{"formula": "Si(100)-(2×1), with one H on each dimer atom, after adsorbing 3.4 HF per nm²", "case": "removal of one surface atom as SiF2(g), 1.18 nm² cell", "xc": "rev-vdW-DF2//r²SCAN+rVV10", "remark": "not checked against measurements; a rebuilt layer, which a real surface needn't reach; an upper bound", "removal energy at the easiest site found, with any ligands taken from the surface [eV]": 1.83}
{"formula": "clean Cu(111)", "case": "Si atom (in Br3Si; bonded to 3 Br, and to 3 Cu of the surface) of reacted SiBr4 (split into Br3Si (on Cu) and Br (on Cu)), 1.14 nm⁻² coverage", "xc": "r²SCAN on r²SCAN+rVV10 geometries", "remark": "other products may be lower", "ground-state QTAIM charge of Si [e]": 1.54, "Bader charge on Si in the core-hole state, including the charge of the hole [e]": 0.65, "increase in the adsorbate's Bader electron population with the core hole (an overestimate of the charge transfer)": 1.02}
{"formula": "gas-phase dissociation SiH3CH2SiH2Me → CH3SiH2CH2SiH2 + H", "case": "parent molecule: 1,3-disilabutane", "xc": "ωB97M-V//ωB97X-D3(BJ)", "remark": "not checked against measurements", "bond cleavage energy at 0 K [eV]": 3.92}
{"formula": "corundum (Al2O3)", "case": "Ca incorporated on the Al sublattice (CaAl), Δμ_i = 0 for all elements, relative to the elemental phases", "xc": "HSE06", "remark": "a lower state may be missing; not checked against measurements", "formation energy (E_F = E_g/2) [eV]": 2.47, "ground-state defect charge for E_F − E_V = E_g/2 [e]": -1, "charge-state +1 formation energy (E_F at the VB maximum) [eV]": 4.69, "charge-state 0 formation energy (E_F at the VB maximum) [eV]": 5.58, "charge-state -1 formation energy (E_F at the VB maximum) [eV]": 6.53}
{"formula": "bare W(110)", "case": "reaction Ta(NtBu)(NMe2)3 → Ta(NtBu)(NMe2)2* + NMe2* (Ta(NtBu)(NMe2)3 = (tert-butylimido)tris(dimethylamido)tantalum) at a full inhibitor layer of butanethiol (bound by BuSH → C4H9* + S* + ½ H2; 2.7 per nm²), 1.48 nm² cell", "xc": "r²SCAN+rVV10", "remark": "not checked against measurements; the inhibitors move aside, over an unknown barrier", "energy of the transition state with respect to the separated reactants [eV]": 0.22, "activation barrier relative to the adsorbed state [eV]": 1.14, "ΔE_TS = E_TS(with inhibitor) − E_TS(without inhibitor), best site on each surface [eV]": 4.55, "ΔE_rxn (separated reactants → adsorbed products) [eV]": -0.38}
{"formula": "a-SiO2 with 2.1 OSiMe3/nm² and 2.1 OH/nm²", "case": "etch step (*O)3Si(OSi(CH3)3) + HCl(g) → (*O)2SiCl(OSi(CH3)3) + *OH (HCl breaking the Si-O back bond), reaction site: Si, initial bonds to O: 1.59, 1.61, 1.65 and 1.65 Å, bond broken: 1.65 Å, cell area: 1.45 nm²", "xc": "transition-state theory on rev-vdW-DF2//r²SCAN+rVV10", "remark": "r2SCAN+rVV10 missed its lab check on barriers; one patch of a glass that a learned potential made; one site of one small amorphous model", "base-10 logarithm of the reaction rate in s⁻¹ per unoccupied site, starting from the gaseous reactant at 1 Torr and 25 °C": -18.1, "base-10 logarithm of the reaction rate in s⁻¹ per unoccupied site, starting from the gaseous reactant at 1 Torr and 250 °C": -9.3, "base-10 logarithm of the reaction rate in s⁻¹ per unoccupied site, starting from the gaseous reactant at 1 Torr and 600 °C": -4.5, "log10 of the rate constant in s⁻¹ for reaction from the adsorbed state at 25 °C": -13.9, "log10 of the rate constant in s⁻¹ for reaction from the adsorbed state at 250 °C": -2.8, "log10 of the rate constant in s⁻¹ for reaction from the adsorbed state at 600 °C": 3.1}
{"formula": "dicobalt hexacarbonyl tert-butylacetylene adsorbed on hydroxylated monoclinic ZrO2(-111), with 4.5 bridging OH per nm²", "case": "molecular adsorption, coverage 0.75 nm⁻²", "xc": "ωB97M-V//r²SCAN+rVV10", "remark": "not checked against measurements; at best metastable, as a reacted form is lower in r2SCAN+rVV10", "binding energy to the surface (negative if bound) [eV]": -1.28}
{"formula": "reaction PhEt* + O* → cyclo[C(CHCH3)CHCHCHCHCH]* + OH* on Ru(0001)", "case": "PhEt: ethylbenzene", "xc": "optB88-vdW//rev-vdW-DF2", "remark": "the same calculation in rev-vdW-DF2 missed its lab check; a lower path, on which other bonds change too, may exist", "activation energy relative to the separately adsorbed reactants [eV]": 1.41}
{"formula": "near-interface O vacancy in SiO2/4H-SiC(11-20)", "case": "0.6 Å into the a-SiO2 from interface 1", "xc": "r2SCAN", "remark": "one site in one model; shallow levels aren't counted", "charge state stable throughout the bandgap of 4H-SiC [e]": 0.00}
{"formula": "the reaction CHNH* → HCN* + H* on Ni/Si-terminated NiSi(010) (axes b < a < c)", "xc": "rev-vdW-DF2", "remark": "this method missed its lab check", "barrier height from the adsorbed reactant to the transition state [eV]": 1.24}
{"formula": "clean (10-10) surface of GaN following HCl adsorption to a coverage of 9.1 molecules/nm²", "case": "removal of one surface atom as GaCl3(g), 0.99 nm^2 surface supercell", "xc": "RPBE//r²SCAN+rVV10", "remark": "not checked against measurements; a rebuilt layer, which a real surface needn't reach; an upper bound", "removal energy at the easiest site found, with any ligands taken from the surface [eV]": -0.47}
{"formula": "Cl-terminated Ge(100)-(2×1), one Cl per dimer atom", "case": "etch step H(g) → H (on its neighbour Ge), with the surface's Ge-Ge parted (the first reaction of H• near the Ge-Ge back bond of (*Ge)2GeCl2; once the site has reacted with 1 Cl2), 1.28 nm^2 surface supercell", "xc": "r²SCAN+rVV10", "remark": "includes the strain of a crowded layer", "bond length of the newly formed Ge–H bond in the product state [angstrom]": 1.55}